Calculated properties

polar orthorhombic (Pca21) ZrO2 with Al on 12.5% of the cation sites and compensating vacancies on 3.12% of the O sites ((111) film at +2% biaxial strain, one quasi-random Zr28Al4O62 cell, uniform polarization reversal through the tetragonal structure) was studied in r2SCAN+rVV10 (remark: not checked against measurements; the polar phase is strongly distorted; the tetragonal structure is distorted; the reversed state isn't stable), where its energy barrier to attain the tetragonal phase equals 7.4 meV per formula unit.